Simulation summary

| compound | space group | case | theory | remark | distance from the Al atom to its nearest neighbour, C (charge 0) [Å] | displacement of the Al atom from the lattice site (charge 0) [Å] |
|---|---|---|---|---|---|---|
| 4H-SiC | P63mc | Al on Si's site, on the 2b site with 4 C neighbours at a mean 1.89 Å | DD-RSH-CAM | this charge state isn't settled | 1.96 | 0.02 |